DFT results

Q: What does Hartree-Fock give for NbTaNaKS6 [P1] (remark: doubtful: it includes the strain energy of another functional's geometry)?
A: The KNaNb2S6–KNaTa2S6 mixing energy (Cm endmembers as reference) is -3.012 meV per atom.